crystal	space group	functional	remark	top optical phonon [cm⁻¹]
ordered Nb0.5Ta0.5C	P4mm	PBEsol	without LO-TO splitting	647
Fe2PtPd	Cmmm	PBEsol	without LO-TO splitting	263